Simulation summary

| crystal | symmetry | functional | log moment slope with log volume | hydrostatic bulk modulus [GPa] |
|---|---|---|---|---|
| monoclinic Co1 Cu2 Ni8 | C2/m, no. 12 | r2SCAN meta-GGA | 0.75 | 207 |